{"formula": "Ga₂MoO₆", "sg": "Pbcn", "xc": "G0W0 with the Bethe-Salpeter equation (from r2SCAN)", "theoretical optical gap E_opt from G_0W_0 plus the Bethe-Salpeter equation [eV]": 2.71, "lowest zero-momentum exciton energy E_X (G0W0/BSE) [eV]": 2.71, "theoretical binding energy of the exciton associated with the optical gap [eV]": 0.56}
{"formula": "hafnon (HfSiO₄)", "xc": "G0W0 with the Bethe-Salpeter equation (from r2SCAN)", "remark": "estimated for the indirect exciton, with the direct one at 7.44 eV", "theoretical optical gap E_opt from G_0W_0 plus the Bethe-Salpeter equation [eV]": 7.06, "measured": "HfSiO4 (amorphous): band gap 6.0 eV"}